Simulation summary

| compound | symmetry | method | remark | energy relative to the composition-weighted average of MgCdS2 and MgZnS2 in their Cm forms [meV/atom] |
|---|---|---|---|---|
| Mg4ZnCd3S8 | P1 | SG4 | doubtful: it includes the strain energy of another functional's geometry | 1.689 |